Relaxed structures from a DFT study of HCHO adsorbed on Ir(111) precovered with 7.8 Cl per nm²

They can include metastable forms and reference structures, such as a clean host or a free molecule. Learned potentials proposed many of the starting structures, and made any amorphous part.

A slab (CCl8H2Ir96O), relaxed in rev-vdW-DF2 with the first 64 atoms held:
108
Lattice="10.9144 0 0 -5.4572 9.4522 0 0 0 30" pbc="T T F"
Ir 1.364 0.788 6
Ir 4.093 0.788 6
Ir 6.822 0.788 6
Ir 9.55 0.788 6
Ir 0 3.151 6
Ir 2.729 3.151 6
Ir 5.457 3.151 6
Ir 8.186 3.151 6
Ir -1.364 5.514 6
Ir 1.364 5.514 6
Ir 4.093 5.514 6
Ir 6.822 5.514 6
Ir -2.729 7.877 6
Ir 0 7.877 6
Ir 2.729 7.877 6
Ir 5.457 7.877 6
Ir 0 0 8.228
Ir 2.729 0 8.228
Ir 5.457 0 8.228
Ir 8.186 0 8.228
Ir -1.364 2.363 8.228
Ir 1.364 2.363 8.228
Ir 4.093 2.363 8.228
Ir 6.822 2.363 8.228
Ir -2.729 4.726 8.228
Ir 0 4.726 8.228
Ir 2.729 4.726 8.228
Ir 5.457 4.726 8.228
Ir -4.093 7.089 8.228
Ir -1.364 7.089 8.228
Ir 1.364 7.089 8.228
Ir 4.093 7.089 8.228
Ir 0 1.575 10.456
Ir 2.729 1.575 10.456
Ir 5.457 1.575 10.456
Ir 8.186 1.575 10.456
Ir -1.364 3.938 10.456
Ir 1.364 3.938 10.456
Ir 4.093 3.938 10.456
Ir 6.822 3.938 10.456
Ir -2.729 6.301 10.456
Ir 0 6.301 10.456
Ir 2.729 6.301 10.456
Ir 5.457 6.301 10.456
Ir -4.093 8.665 10.456
Ir -1.364 8.665 10.456
Ir 1.364 8.665 10.456
Ir 4.093 8.665 10.456
Ir 1.364 0.788 12.684
Ir 4.093 0.788 12.684
Ir 6.822 0.788 12.684
Ir 9.55 0.788 12.684
Ir 0 3.151 12.684
Ir 2.729 3.151 12.684
Ir 5.457 3.151 12.684
Ir 8.186 3.151 12.684
Ir -1.364 5.514 12.684
Ir 1.364 5.514 12.684
Ir 4.093 5.514 12.684
Ir 6.822 5.514 12.684
Ir -2.729 7.877 12.684
Ir 0 7.877 12.684
Ir 2.729 7.877 12.684
Ir 5.457 7.877 12.684
Ir 0.01 0.015 14.895
Ir 2.719 0 14.948
Ir 5.456 0.001 14.919
Ir 4.089 2.363 14.857
Ir 6.821 2.361 14.92
Ir 0.008 4.718 14.894
Ir 2.724 4.733 14.942
Ir 5.454 4.733 14.939
Ir 8.179 4.71 14.893
Ir -4.071 7.078 14.896
Ir -1.357 7.103 14.89
Ir 4.095 7.082 14.882
Ir 2.748 9.442 14.896
Ir -1.369 2.37 14.964
Ir 1.353 2.368 14.953
Ir 1.355 7.091 14.958
Ir 5.425 1.591 17.035
Ir -2.739 6.307 17.037
Ir 4.098 8.66 17.028
Ir 2.724 1.576 17.082
Ir 8.19 1.555 17.097
Ir -1.375 3.913 17.075
Ir 4.093 3.942 17.071
Ir 0.017 6.324 17.068
Ir 2.74 6.32 17.129
Ir 5.471 6.277 17.061
Ir -4.067 8.663 17.071
Ir 1.384 8.664 17.102
Ir -0.005 1.57 17.165
Ir 6.819 3.93 17.156
Ir 1.363 3.955 17.154
Ir -1.358 8.664 17.16
Cl -1.416 5.499 18.947
Cl 4.058 2.374 18.999
Cl 5.574 7.769 18.985
Cl 7.431 0.399 19.137
O 2.992 6.334 19.183
Cl -0.145 1.456 19.474
Cl 6.778 3.985 19.48
Cl -1.422 8.645 19.49
Cl 1.367 4.074 19.561
H 1.016 6.541 19.749
C 2.003 6.104 19.965
H 2.263 5.966 21.026

A slab (CCl8H2Ir96O), relaxed in rev-vdW-DF2 with the first 64 atoms held:
108
Lattice="10.9144 0 0 -5.4572 9.4522 0 0 0 30" pbc="T T F"
Ir 1.364 0.788 6
Ir 4.093 0.788 6
Ir 6.822 0.788 6
Ir 9.55 0.788 6
Ir 0 3.151 6
Ir 2.729 3.151 6
Ir 5.457 3.151 6
Ir 8.186 3.151 6
Ir -1.364 5.514 6
Ir 1.364 5.514 6
Ir 4.093 5.514 6
Ir 6.822 5.514 6
Ir -2.729 7.877 6
Ir 0 7.877 6
Ir 2.729 7.877 6
Ir 5.457 7.877 6
Ir 0 0 8.228
Ir 2.729 0 8.228
Ir 5.457 0 8.228
Ir 8.186 0 8.228
Ir -1.364 2.363 8.228
Ir 1.364 2.363 8.228
Ir 4.093 2.363 8.228
Ir 6.822 2.363 8.228
Ir -2.729 4.726 8.228
Ir 0 4.726 8.228
Ir 2.729 4.726 8.228
Ir 5.457 4.726 8.228
Ir -4.093 7.089 8.228
Ir -1.364 7.089 8.228
Ir 1.364 7.089 8.228
Ir 4.093 7.089 8.228
Ir 0 1.575 10.456
Ir 2.729 1.575 10.456
Ir 5.457 1.575 10.456
Ir 8.186 1.575 10.456
Ir -1.364 3.938 10.456
Ir 1.364 3.938 10.456
Ir 4.093 3.938 10.456
Ir 6.822 3.938 10.456
Ir -2.729 6.301 10.456
Ir 0 6.301 10.456
Ir 2.729 6.301 10.456
Ir 5.457 6.301 10.456
Ir -4.093 8.665 10.456
Ir -1.364 8.665 10.456
Ir 1.364 8.665 10.456
Ir 4.093 8.665 10.456
Ir 1.364 0.788 12.684
Ir 4.093 0.788 12.684
Ir 6.822 0.788 12.684
Ir 9.55 0.788 12.684
Ir 0 3.151 12.684
Ir 2.729 3.151 12.684
Ir 5.457 3.151 12.684
Ir 8.186 3.151 12.684
Ir -1.364 5.514 12.684
Ir 1.364 5.514 12.684
Ir 4.093 5.514 12.684
Ir 6.822 5.514 12.684
Ir -2.729 7.877 12.684
Ir 0 7.877 12.684
Ir 2.729 7.877 12.684
Ir 5.457 7.877 12.684
Ir -1.344 2.344 14.923
Ir 1.382 2.384 14.902
Ir 6.819 2.37 14.871
Ir -2.725 4.726 14.88
Ir -4.103 7.107 14.89
Ir -1.375 7.071 14.898
Ir 1.379 7.08 14.933
Ir -2.706 9.447 14.902
Ir 0.002 9.444 14.879
Ir 2.738 9.437 14.896
Ir 5.46 9.445 14.886
Ir 4.097 2.355 14.954
Ir 0.009 4.731 14.952
Ir 2.736 4.718 14.981
Ir 5.459 4.716 14.95
Ir 4.095 7.071 14.968
Ir 8.222 1.553 17.029
Ir -2.759 6.308 17.049
Ir -4.08 8.665 17.034
Ir 1.385 8.652 17.041
Ir -0.006 1.582 17.055
Ir 2.768 1.572 17.08
Ir 5.453 1.559 17.068
Ir -1.362 3.938 17.083
Ir 6.846 3.917 17.066
Ir -0.034 6.3 17.095
Ir 2.732 6.294 17.146
Ir 5.475 6.307 17.104
Ir -1.362 8.632 17.085
Ir 1.342 3.941 17.162
Ir 4.125 3.91 17.169
Ir 4.106 8.668 17.16
Cl 6.673 0.7 19.006
Cl 1.51 0.778 18.986
Cl 8.269 3.637 19.116
O 2.447 6.474 19.201
Cl 6.771 6.496 19.155
Cl -0.717 7.446 19.155
Cl 4.364 3.658 19.471
Cl 0.989 3.928 19.455
Cl 4.163 8.861 19.525
H 4.369 6.283 19.914
C 3.335 6.604 20.072
H 2.996 6.835 21.094

A slab (CCl8H2Ir96O), relaxed in rev-vdW-DF2 with the first 64 atoms held:
108
Lattice="10.9144 0 0 -5.4572 9.4522 0 0 0 30" pbc="T T F"
Ir 1.364 0.788 6
Ir 4.093 0.788 6
Ir 6.822 0.788 6
Ir 9.55 0.788 6
Ir 0 3.151 6
Ir 2.729 3.151 6
Ir 5.457 3.151 6
Ir 8.186 3.151 6
Ir -1.364 5.514 6
Ir 1.364 5.514 6
Ir 4.093 5.514 6
Ir 6.822 5.514 6
Ir -2.729 7.877 6
Ir 0 7.877 6
Ir 2.729 7.877 6
Ir 5.457 7.877 6
Ir 0 0 8.228
Ir 2.729 0 8.228
Ir 5.457 0 8.228
Ir 8.186 0 8.228
Ir -1.364 2.363 8.228
Ir 1.364 2.363 8.228
Ir 4.093 2.363 8.228
Ir 6.822 2.363 8.228
Ir -2.729 4.726 8.228
Ir 0 4.726 8.228
Ir 2.729 4.726 8.228
Ir 5.457 4.726 8.228
Ir -4.093 7.089 8.228
Ir -1.364 7.089 8.228
Ir 1.364 7.089 8.228
Ir 4.093 7.089 8.228
Ir 0 1.575 10.456
Ir 2.729 1.575 10.456
Ir 5.457 1.575 10.456
Ir 8.186 1.575 10.456
Ir -1.364 3.938 10.456
Ir 1.364 3.938 10.456
Ir 4.093 3.938 10.456
Ir 6.822 3.938 10.456
Ir -2.729 6.301 10.456
Ir 0 6.301 10.456
Ir 2.729 6.301 10.456
Ir 5.457 6.301 10.456
Ir -4.093 8.665 10.456
Ir -1.364 8.665 10.456
Ir 1.364 8.665 10.456
Ir 4.093 8.665 10.456
Ir 1.364 0.788 12.684
Ir 4.093 0.788 12.684
Ir 6.822 0.788 12.684
Ir 9.55 0.788 12.684
Ir 0 3.151 12.684
Ir 2.729 3.151 12.684
Ir 5.457 3.151 12.684
Ir 8.186 3.151 12.684
Ir -1.364 5.514 12.684
Ir 1.364 5.514 12.684
Ir 4.093 5.514 12.684
Ir 6.822 5.514 12.684
Ir -2.729 7.877 12.684
Ir 0 7.877 12.684
Ir 2.729 7.877 12.684
Ir 5.457 7.877 12.684
Ir -1.352 2.347 14.941
Ir 4.091 2.348 14.943
Ir 1.372 2.377 14.899
Ir 6.826 2.352 14.86
Ir -2.723 4.715 14.919
Ir -0.012 4.72 14.888
Ir 2.749 4.72 14.887
Ir 5.461 4.716 14.921
Ir -4.089 7.092 14.88
Ir 1.37 7.095 14.903
Ir -2.707 9.446 14.902
Ir -0.001 9.435 14.945
Ir 2.737 9.441 14.937
Ir 5.457 9.447 14.89
Ir -1.359 7.073 14.953
Ir 4.095 7.078 14.964
Ir 1.369 3.919 17.033
Ir 6.828 3.893 17.041
Ir -4.085 8.646 17.019
Ir 0.015 1.58 17.074
Ir 2.74 1.58 17.082
Ir 5.46 1.562 17.073
Ir 8.201 1.563 17.07
Ir -1.363 3.922 17.149
Ir 4.105 3.927 17.141
Ir -2.734 6.301 17.093
Ir -0.025 6.295 17.067
Ir 2.765 6.297 17.076
Ir 5.476 6.303 17.102
Ir 1.382 8.634 17.138
Ir -1.364 8.649 17.151
Ir 4.124 8.654 17.16
Cl 1.313 5.451 18.948
Cl 6.818 2.285 18.994
Cl 1.398 1.288 19.077
Cl 6.824 6.227 19.123
O 1.425 8.857 19.212
Cl -1.355 3.866 19.475
Cl 4.077 3.909 19.471
Cl -1.488 8.577 19.461
Cl 4.324 8.764 19.524
H 2.415 7.249 20.05
C 2.128 8.305 20.097
H 2.145 8.797 21.082

A slab (CCl8H2Ir96O), relaxed in rev-vdW-DF2 with the first 64 atoms held:
108
Lattice="10.9144 0 0 -5.4572 9.4522 0 0 0 30" pbc="T T F"
Ir 1.364 0.788 6
Ir 4.093 0.788 6
Ir 6.822 0.788 6
Ir 9.55 0.788 6
Ir 0 3.151 6
Ir 2.729 3.151 6
Ir 5.457 3.151 6
Ir 8.186 3.151 6
Ir -1.364 5.514 6
Ir 1.364 5.514 6
Ir 4.093 5.514 6
Ir 6.822 5.514 6
Ir -2.729 7.877 6
Ir 0 7.877 6
Ir 2.729 7.877 6
Ir 5.457 7.877 6
Ir 0 0 8.228
Ir 2.729 0 8.228
Ir 5.457 0 8.228
Ir 8.186 0 8.228
Ir -1.364 2.363 8.228
Ir 1.364 2.363 8.228
Ir 4.093 2.363 8.228
Ir 6.822 2.363 8.228
Ir -2.729 4.726 8.228
Ir 0 4.726 8.228
Ir 2.729 4.726 8.228
Ir 5.457 4.726 8.228
Ir -4.093 7.089 8.228
Ir -1.364 7.089 8.228
Ir 1.364 7.089 8.228
Ir 4.093 7.089 8.228
Ir 0 1.575 10.456
Ir 2.729 1.575 10.456
Ir 5.457 1.575 10.456
Ir 8.186 1.575 10.456
Ir -1.364 3.938 10.456
Ir 1.364 3.938 10.456
Ir 4.093 3.938 10.456
Ir 6.822 3.938 10.456
Ir -2.729 6.301 10.456
Ir 0 6.301 10.456
Ir 2.729 6.301 10.456
Ir 5.457 6.301 10.456
Ir -4.093 8.665 10.456
Ir -1.364 8.665 10.456
Ir 1.364 8.665 10.456
Ir 4.093 8.665 10.456
Ir 1.364 0.788 12.684
Ir 4.093 0.788 12.684
Ir 6.822 0.788 12.684
Ir 9.55 0.788 12.684
Ir 0 3.151 12.684
Ir 2.729 3.151 12.684
Ir 5.457 3.151 12.684
Ir 8.186 3.151 12.684
Ir -1.364 5.514 12.684
Ir 1.364 5.514 12.684
Ir 4.093 5.514 12.684
Ir 6.822 5.514 12.684
Ir -2.729 7.877 12.684
Ir 0 7.877 12.684
Ir 2.729 7.877 12.684
Ir 5.457 7.877 12.684
Ir 8.195 0.003 14.876
Ir 1.361 2.338 14.908
Ir 4.107 2.341 14.905
Ir 6.822 2.368 14.883
Ir 9.547 2.35 14.938
Ir -2.723 4.736 14.855
Ir 0.01 4.705 14.922
Ir 2.732 4.736 14.895
Ir 5.448 4.717 14.926
Ir 1.353 7.083 14.882
Ir 4.114 7.086 14.889
Ir 0 9.434 14.929
Ir -4.087 7.092 14.95
Ir -1.365 7.093 14.956
Ir -2.722 9.446 14.966
Ir 5.459 9.447 14.969
Ir 6.828 3.957 17.041
Ir 2.74 6.271 17.042
Ir 1.354 8.642 17.028
Ir 2.746 1.554 17.085
Ir 5.489 1.59 17.084
Ir 8.176 1.586 17.084
Ir -1.369 3.934 17.058
Ir 1.356 3.939 17.052
Ir 4.114 3.933 17.07
Ir -2.721 6.292 17.082
Ir 0.025 6.267 17.13
Ir 5.45 6.276 17.142
Ir 4.106 8.67 17.072
Ir -0.016 1.582 17.164
Ir -4.096 8.666 17.155
Ir -1.338 8.664 17.16
Cl 2.859 3.092 19.014
Cl -2.669 4.757 19.017
Cl 2.704 7.917 18.964
Cl 6.845 1.607 19.14
O -3.971 8.541 19.22
Cl 0.287 5.876 19.414
Cl -0.22 1.806 19.486
Cl 5.29 5.995 19.492
Cl -1.159 8.849 19.451
H 4.983 8.638 19.834
C -4.878 8.453 20.064
H -4.573 8.297 21.111

A slab (CCl8H2Ir96O), relaxed in rev-vdW-DF2 with the first 64 atoms held:
108
Lattice="10.9144 0 0 -5.4572 9.4522 0 0 0 30" pbc="T T F"
Ir 1.364 0.788 6
Ir 4.093 0.788 6
Ir 6.822 0.788 6
Ir 9.55 0.788 6
Ir 0 3.151 6
Ir 2.729 3.151 6
Ir 5.457 3.151 6
Ir 8.186 3.151 6
Ir -1.364 5.514 6
Ir 1.364 5.514 6
Ir 4.093 5.514 6
Ir 6.822 5.514 6
Ir -2.729 7.877 6
Ir 0 7.877 6
Ir 2.729 7.877 6
Ir 5.457 7.877 6
Ir 0 0 8.228
Ir 2.729 0 8.228
Ir 5.457 0 8.228
Ir 8.186 0 8.228
Ir -1.364 2.363 8.228
Ir 1.364 2.363 8.228
Ir 4.093 2.363 8.228
Ir 6.822 2.363 8.228
Ir -2.729 4.726 8.228
Ir 0 4.726 8.228
Ir 2.729 4.726 8.228
Ir 5.457 4.726 8.228
Ir -4.093 7.089 8.228
Ir -1.364 7.089 8.228
Ir 1.364 7.089 8.228
Ir 4.093 7.089 8.228
Ir 0 1.575 10.456
Ir 2.729 1.575 10.456
Ir 5.457 1.575 10.456
Ir 8.186 1.575 10.456
Ir -1.364 3.938 10.456
Ir 1.364 3.938 10.456
Ir 4.093 3.938 10.456
Ir 6.822 3.938 10.456
Ir -2.729 6.301 10.456
Ir 0 6.301 10.456
Ir 2.729 6.301 10.456
Ir 5.457 6.301 10.456
Ir -4.093 8.665 10.456
Ir -1.364 8.665 10.456
Ir 1.364 8.665 10.456
Ir 4.093 8.665 10.456
Ir 1.364 0.788 12.684
Ir 4.093 0.788 12.684
Ir 6.822 0.788 12.684
Ir 9.55 0.788 12.684
Ir 0 3.151 12.684
Ir 2.729 3.151 12.684
Ir 5.457 3.151 12.684
Ir 8.186 3.151 12.684
Ir -1.364 5.514 12.684
Ir 1.364 5.514 12.684
Ir 4.093 5.514 12.684
Ir 6.822 5.514 12.684
Ir -2.729 7.877 12.684
Ir 0 7.877 12.684
Ir 2.729 7.877 12.684
Ir 5.457 7.877 12.684
Ir 2.736 0.013 14.908
Ir 8.193 0.012 14.907
Ir -1.352 2.352 14.898
Ir 1.358 2.351 14.899
Ir 4.106 2.353 14.899
Ir 6.815 2.351 14.898
Ir -2.722 4.739 14.908
Ir 2.736 4.739 14.908
Ir -1.352 7.079 14.899
Ir 1.358 7.077 14.899
Ir 4.106 7.079 14.899
Ir 6.815 7.078 14.899
Ir 0.004 4.706 14.954
Ir 5.462 4.706 14.954
Ir 0.005 9.433 14.953
Ir 5.461 9.433 14.952
Ir 0.011 1.548 17.146
Ir 2.737 1.549 17.062
Ir 5.469 1.547 17.146
Ir 8.195 1.546 17.061
Ir -1.338 3.935 17.078
Ir 1.356 3.935 17.076
Ir 4.12 3.935 17.079
Ir 6.813 3.934 17.075
Ir -2.719 6.274 17.065
Ir 0.011 6.272 17.147
Ir 2.738 6.274 17.063
Ir 5.469 6.273 17.146
Ir -4.101 8.661 17.076
Ir -1.338 8.66 17.08
Ir 1.355 8.66 17.076
Ir 4.12 8.66 17.078
Cl 2.736 3.178 18.98
Cl 8.193 3.164 18.982
Cl -2.724 7.922 18.973
Cl 2.737 7.906 18.98
Cl 0.008 1.326 19.46
Cl 5.464 1.323 19.46
Cl 0.02 6.05 19.468
Cl 5.466 6.054 19.462
H -2.884 5.239 20.919
C -2.395 5.805 21.75
O -2.632 6.972 21.951
H -1.68 5.229 22.385

A slab (Cl8Ir96), relaxed in rev-vdW-DF2 with the first 64 atoms held:
104
Lattice="10.9144 0 0 -5.4572 9.4522 0 0 0 30" pbc="T T F"
Ir 1.364 0.788 6
Ir 4.093 0.788 6
Ir 6.822 0.788 6
Ir 9.55 0.788 6
Ir 0 3.151 6
Ir 2.729 3.151 6
Ir 5.457 3.151 6
Ir 8.186 3.151 6
Ir -1.364 5.514 6
Ir 1.364 5.514 6
Ir 4.093 5.514 6
Ir 6.822 5.514 6
Ir -2.729 7.877 6
Ir 0 7.877 6
Ir 2.729 7.877 6
Ir 5.457 7.877 6
Ir 0 0 8.228
Ir 2.729 0 8.228
Ir 5.457 0 8.228
Ir 8.186 0 8.228
Ir -1.364 2.363 8.228
Ir 1.364 2.363 8.228
Ir 4.093 2.363 8.228
Ir 6.822 2.363 8.228
Ir -2.729 4.726 8.228
Ir 0 4.726 8.228
Ir 2.729 4.726 8.228
Ir 5.457 4.726 8.228
Ir -4.093 7.089 8.228
Ir -1.364 7.089 8.228
Ir 1.364 7.089 8.228
Ir 4.093 7.089 8.228
Ir 0 1.575 10.456
Ir 2.729 1.575 10.456
Ir 5.457 1.575 10.456
Ir 8.186 1.575 10.456
Ir -1.364 3.938 10.456
Ir 1.364 3.938 10.456
Ir 4.093 3.938 10.456
Ir 6.822 3.938 10.456
Ir -2.729 6.301 10.456
Ir 0 6.301 10.456
Ir 2.729 6.301 10.456
Ir 5.457 6.301 10.456
Ir -4.093 8.665 10.456
Ir -1.364 8.665 10.456
Ir 1.364 8.665 10.456
Ir 4.093 8.665 10.456
Ir 1.364 0.788 12.684
Ir 4.093 0.788 12.684
Ir 6.822 0.788 12.684
Ir 9.55 0.788 12.684
Ir 0 3.151 12.684
Ir 2.729 3.151 12.684
Ir 5.457 3.151 12.684
Ir 8.186 3.151 12.684
Ir -1.364 5.514 12.684
Ir 1.364 5.514 12.684
Ir 4.093 5.514 12.684
Ir 6.822 5.514 12.684
Ir -2.729 7.877 12.684
Ir 0 7.877 12.684
Ir 2.729 7.877 12.684
Ir 5.457 7.877 12.684
Ir -1.346 2.342 14.936
Ir 1.376 2.38 14.91
Ir 6.821 2.367 14.876
Ir -2.722 4.725 14.886
Ir 2.737 4.705 14.947
Ir 5.465 4.709 14.945
Ir -4.097 7.107 14.89
Ir -1.374 7.071 14.903
Ir 1.372 7.081 14.915
Ir 4.107 7.074 14.927
Ir -2.709 9.448 14.91
Ir -0.002 9.446 14.882
Ir 2.739 9.439 14.893
Ir 5.458 9.445 14.895
Ir 4.096 2.35 14.96
Ir 0.006 4.728 14.953
Ir 8.22 1.543 17.041
Ir 1.397 8.625 17.043
Ir -4.085 8.66 17.04
Ir -0.009 1.58 17.075
Ir 2.764 1.576 17.093
Ir 5.451 1.559 17.075
Ir -1.357 3.936 17.094
Ir 6.853 3.914 17.07
Ir -2.759 6.309 17.058
Ir -0.01 6.303 17.109
Ir 2.745 6.292 17.068
Ir 5.461 6.301 17.093
Ir -1.361 8.633 17.094
Ir 4.099 8.64 17.149
Ir 4.12 3.926 17.164
Ir 1.356 3.956 17.162
Cl 6.742 0.74 18.981
Cl 1.401 0.842 18.996
Cl 8.307 3.697 19.135
Cl 6.76 6.523 19.123
Cl -0.704 7.482 19.16
Cl 4.405 3.758 19.449
Cl 1.146 4.183 19.453
Cl 4.008 8.475 19.463
